At the r2SCAN meta-GGA level, the V_{O}–Y_{Zr} center in baddeleyite (zirconium dioxide) (charge +1, on the O site with 3 Zr at 2.05 to 2.16 Å, atom: Y with 6 O at 2.16 to 2.31 Å, part of the defect) shows a net Bader charge on Y in the ground state of 2.21 e.

According to r2SCAN meta-GGA, vacancy-mediated migration of yttrium in niobium diboride (P6/mmm) (replacing niobium, with a niobium-site vacancy as its partner) has a Q_B(Y, TS) from Bader charge analysis of 1.56 e, a magnetic moment of Y at the transition state of 0 μ_B, a transition-state relaxation volume of 9.4 Å^3, a d_min(Y-B) at the TS of 2.47 Å and a d_min(Y-Nb) at the TS of 3.09 Å.

At the r2SCAN meta-GGA level, an additional yttrium atom in the amorphous TiO₂ matrix (q = +3, average of the lowest-energy sites of the cells) (remark: a learned potential made the glass) shows a Bader effective charge of Y, positive for electron loss of 2.32 e and a total magnetic moment of 0.0 μ_B.

At the r2SCAN meta-GGA level, Bi_{Y} in C-type yttria (defect charge -2, Y site with CN = 6, host d(Y–O) = 2.25–2.33 Å) shows a 3-atom average of the Y net atomic charge (Bader) at 3.4 Å from the defect center of 2.16 e, an atoms-in-molecules (AIM) charge of one yttrium atom 3.5 Å from the defect's center of 2.19 e, a 2-atom average of the Y net atomic charge (Bader) at 3.6 Å from the defect center of 2.19 e, an atoms-in-molecules (AIM) charge of one yttrium atom 3.7 Å from the defect's center of 2.20 e, an atoms-in-molecules (AIM) charge of one oxygen atom 3.7 Å from the defect's center of -1.47 e and an atoms-in-molecules (AIM) charge of one oxygen atom 3.9 Å from the defect's center of -1.47 e.

According to r2SCAN meta-GGA, an extra yttrium atom in sp² amorphous BN (charge state q = +1, arithmetic mean over cells) (remark: the glass is a bond-switching model) has a QTAIM charge of Y at the start of migration of 2.08 e, a M_tot at the migration IS of 0.0 μ_B, a nearest-neighbour distance of Y in the initial state of migration of 2.32 Å and a host strain energy at the start of the migration path of 1.28 eV.

At the r2SCAN meta-GGA level, vacancy-mediated migration of yttrium in tungsten carbide (P-6m2) (replacing tungsten, with a tungsten-site vacancy as its partner) shows a QTAIM charge of Y in the ground-state configuration of 1.65 e, a magnetic moment of the yttrium atom in the minimum-energy configuration of 0 μ_B, a defect relaxation volume in the ground state of 5.9 Å^3 and a closest Y-C contact in the lowest-energy structure of 2.28 Å.

According to r2SCAN meta-GGA, the Y_{Al}–Hf_{Al} center in corundum (aluminum oxide) (charge -1, atom: Y with 6 O at 2.08 to 2.36 Å, part of the defect) has a net Bader charge on Y in the ground state of 1.98 e.

At the r2SCAN meta-GGA level, an additional yttrium atom in the amorphous W₄N matrix (optimized from starting points in the largest free-volume pockets, avg. over sites) (remark: a learned potential made the glass) shows a QTAIM charge of Y at the saddle point of the hop with the smallest migration barrier of 1.57 e, a V_Bader(Y) at the lowest-barrier saddle point of 13.2 Å^3, a magnetic moment of Y at the saddle point of the lowest-barrier hop of 0 μ_B and a d_min(Y–X), X = any atom, at the lowest-energy-barrier saddle point of 2.32 Å.

According to r2SCAN meta-GGA, the Y_{Hf}–Al_{Zr} center in HZO (Pc) (polar orthorhombic phase, Hf and Zr in alternate (001) planes, charge 0, atom: Y with 8 O at 2.18 to 3.01 Å, part of the defect) has a net Bader charge on Y in the ground state of 2.25 e.